Computed values

Task: estimate the LDA (VWN) result for K3Y2LuTe6 in C2/m (remark: doubtful: it includes the strain energy of another functional's geometry).
Answer: energy of mixing from KLuTe2 and KYTe2 in the R-3m structure 0.614 meV/atom